DFT results

* 2nd TS of V-O scission in V$_2$O$_5$ wet etching (etchant H$_3$PO$_4$, water solvent, cluster model VO(OH)$_2$-OVO(OH)$_2$), 3 further explicit waters, etchant at 1 mol/L, a path on which the metal first binds the new group; at this point: H transfer: ωB97M-V/SMD//B3LYP-D4 Wiberg bond order (WBO) of the vanadium–oxygen bond to the leaving group 0.41, IAO charge on the central V atom 1.41 e, IAO-derived partial atomic charge on the O being displaced -0.77 e
* the third transition state in the aqueous cleavage of the V-O bond of VO(OH)2-OVO(OH)2 (a cluster model of V2O5) by HF2⁻, 3 further explicit waters, etchant at 1 mol/L, a path on which the metal first binds the new group; at this point: V-O breaks: ωB97M-V/SMD//B3LYP-D4 Wiberg bond order (WBO) of the vanadium–oxygen bond to the leaving group 0.12, IAO charge on the central V atom 1.51 e, IAO-derived partial atomic charge on the O being displaced -0.66 e